Computed values

Compound, Case, Functional, ECN of Zr, Average bond length of Zr [Å], ECN of O, Average bond length of O [Å]
antipolar orthorhombic (Pbca) ZrO2, "clamped to the polar phase's (001) plane at -2% biaxial strain, in its own lowest orientation", r2SCAN+rVV10, 6.8, 2.150, 3.4, 2.148